First-principles data

InGaZnO4 in the amorphous phase, O atom (bonded to 1 In, 1 Ga and 1 Zn at 1.84 to 2.12 Å), defect-free, melt-quenched sample 6 / LAK on r2SCAN geometries (remark: such values missed their lab check; a learned potential made the glass) / ¹⁷O quadrupolar coupling constant C_Q: 3.78 MHz